r2SCAN predicts that Co4Nb3B7 (Cmcm) has a nearest neighbours (B–B) of 1.74 Å, a nearest neighbours (Co–B) of 2.03 Å and a nearest neighbours (Nb–B) of 2.38 Å.